WC predicts that P substituting for S in FeSeS in P21/c (1 in 8) (remark: doubtful: it includes the strain energy of another functional's geometry) has a substitution energy of 0.33 eV. HSE06+D3(BJ) gives arsenic incorporated on the sulfur sublattice (site 1 of 5) in monoclinic Sn$_3$Pt$_2$S$_{10}$ in #12 (1 in every 30 substituted) (remark: doubtful: it includes the strain energy of another functional's geometry) a substitution energy of 2.39 eV.